[DFT (r2SCAN)] Zn at the coincidence interface of Rh(111) with β-Si3N4(0001), most stable site, one solute atom per 1.56 nm², matched at 25:3 surface cells, rotated by 30°, Si3N4 strained by 2% and 2% (remark: an idealized interface, with no sites tried inside the Si3N4): r_min(Zn–Rh) measured from the solute = 2.60 Å, r_min(Zn–N) measured from the solute = 3.04 Å, r_min(Zn–Si) measured from the solute = 3.04 Å, q_Bader of the Zn solute = 0.53 e, atomic volume of the Zn solute (Voronoi) = 15.3 Å³